r²SCAN+rVV10 predicts that 4H-SiC(11-20) + 3.7 HCl/nm² (adsorbed on the bare surface) (cell area 1.07 nm²) (remark: from a provisional projection) has an average Cl–Si ICOHP of added Cl bonded to 1 Si of -7.27 eV and an ICOBI-derived mean bond order of Cl–Si bonds formed by added Cl having 1 Si in the first coordination shell of 0.85.